[GGA-PBEsol] Fe9CoPt2 [P2/m]: total magnetic moment per atom = 2.22 μ_B/atom